First-principles data

| Compound | Case | Theory | Remark | Quadrupole coupling C_Q of ¹⁷O [MHz] |
|---|---|---|---|---|
| non-crystalline InGaZnO₄ formed by cooling at 3 kelvin per picosecond | O atom (bonded to 1 In, 1 Ga and 1 Zn at 1.81 to 2.05 Å), pristine structure from quench run 3 | r²SCAN with semicore states | such values missed their lab check; a learned potential made the glass | 5.67 |